First-principles data

According to transition-state theory on optB88-vdW//r2SCAN+rVV10 (no better than guessing on published processes), the initial uptake of MoO2Cl2 after the inhibitor acetylacetone (enol) (100 Pa; a layer with a one-molecule gap in each cell wherever it stays) on clean Cu(111) vs. amorphous HfO2 with 6.7 OH/nm² (precursor partial pressure 10 Pa) (remark: r2SCAN+rVV10 missed its lab check on sticking probabilities; first steps on ideal surfaces, not a film's selectivity; one patch of a glass that a learned potential made; the limits are for a further step that takes 1 s or no time; this approach missed its lab check on selectivity; uptake on Cu(111) may be too high; uptake on HfO2 is rough) has a minimum log10 ratio of the uptake rate on Cu(111) to that on HfO2 at 250 °C of -5.7 and an upper bound on log10 of the uptake-rate ratio, Cu(111) to HfO2, at 250 °C of 0.0.